DFT results

Compound, Case, Theory, Remark, 0 K dissociation energy [eV]
gas-phase dissociation Sn(iPr)(NMe2)2⁺ → Sn(NMe2)2⁺ + iPr, -, ωB97M-V//ωB97X-D3(BJ), not checked against measurements, 1.79
gas-phase dissociation SbCl2(OMe)⁻ → SbCl2 + OCH3⁻, -, ωB97M-V//ωB97X-D3(BJ), not checked against measurements, 3.07
the gas-phase dissociation MoF3(NH2)⁻ → MoF2(NH2) + F⁻, -, ωB97M-V//ωB97X-D3(BJ), not checked against measurements, 2.84
gas-phase dissociation furan⁺ → C4H3O (SMILES [c]1ccoc1) + H⁺, -, ωB97M-V//ωB97X-D3(BJ), not checked against measurements, 9.92
gas-phase dissociation CoCp(CO)(NH3)⁺ → Co(CO)(NH3) + Cp⁺, -, ωB97M-V//ωB97X-D3(BJ), not checked against measurements; the double hybrid and the other functionals disagree, 5.38
the gas-phase dissociation B(CH2Ph)Cl2⁻ → BCl2⁻ + CH2Ph, -, ωB97M-V//ωB97X-D3(BJ), not checked against measurements, 2.82
H2O loss from the weakly bound gas-phase complex CoCl2(OH2)⁻ to give CoCl2⁻, -, ωB97M-V//ωB97X-D3(BJ), not checked against measurements, 0.35
the gas-phase dissociation Zr(GeH3)Cl3⁺ → Zr(GeH3)Cl2 + Cl⁺, -, ωB97M-V//ωB97X-D3(BJ), not checked against measurements, 9.22
the gas-phase dissociation SiH2(OMe)⁺ → SiH(OMe)⁺ + H, -, ωB97M-V//ωB97X-D3(BJ), not checked against measurements, 3.71
gas-phase dissociation RuCp(SiH3)(CO)⁺ → Ru(SiH3)(CO)⁺ (rearranged) + Cp, -, ωB97M-V//ωB97X-D3(BJ), not checked against measurements, 4.15
"anion dissociation (TaCl3I⁻ → TaCl3⁻ + I, gas phase)", -, ωB97M-V//ωB97X-D3(BJ), not checked against measurements; a ground state's spin is unsure, 3.60
the gas-phase dissociation Si(GeH3)(OMe)3⁻ → Si(OMe)3⁻ + GeH3, -, ωB97M-V//ωB97X-D3(BJ), not checked against measurements; the ion is at best metastable, 1.22
gas-phase dissociation Ga(MeCp)Me2⁺ → GaMe2⁺ + MeCp, -, ωB97M-V//ωB97X-D3(BJ), not checked against measurements, 1.35
the gas-phase dissociation GaMe2(nBu)⁻ → GaMe2 + nBu⁻, -, ωB97M-V//ωB97X-D3(BJ), not checked against measurements; the ion is at best metastable, 2.97
gas-phase dissociation GaEtCl2⁺ → GaEtCl⁺ + Cl, -, ωB97M-V//ωB97X-D3(BJ), not checked against measurements, 1.52
O⁺ elimination from CF3NO⁺ in vacuum to yield CF3N, parent molecule: trifluoronitrosomethane, ωB97M-V//ωB97X-D3(BJ), not checked against measurements, 8.98
gas-phase dissociation TiH3(SH)⁺ (rearranged) → TiH3 + SH⁺, -, ωB97M-V//ωB97X-D3(BJ), not checked against measurements, 5.98
gas-phase dissociation MoO2Cl(OMe)⁺ → MoOCl(OMe)⁺ + O, -, ωB97M-V//ωB97X-D3(BJ), not checked against measurements, 3.59
breakup of the free negative ion SnHF⁻ into SnH and F⁻ fragments, -, ωB97M-V//ωB97X-D3(BJ), not checked against measurements, 2.71
the gas-phase dissociation Ru(OAc)⁻ → Ru⁻ + OAc, -, ωB97M-V//ωB97X-D3(BJ), not checked against measurements; an atom's spin-orbit lowering may be too small, 3.83
gas-phase dissociation Sn(iPr)(NMe2)2⁺ → Sn(iPr)(NMe2) + NMe2⁺, -, ωB97M-V//ωB97X-D3(BJ), "not checked against measurements; a ground state's spin is unsure; the ion is taken intact, though it has a lower isomer", 3.95
dissociation of Co(C2H4)2⁺ into Co(C2H4)⁺ and C2H4 in the gas phase, -, ωB97M-V//ωB97X-D3(BJ), "not checked against measurements; unsure, as CCSD(T) disagrees; the double hybrid and the other functionals disagree", 1.79
O⁺ elimination from TiO(OH)2⁺ in vacuum to yield Ti(OH)2, -, ωB97M-V//ωB97X-D3(BJ), not checked against measurements, 10.26
gas-phase dissociation GaCl2(NEt2)⁻ → GaCl2⁻ + NEt2, -, ωB97M-V//ωB97X-D3(BJ), not checked against measurements, 1.17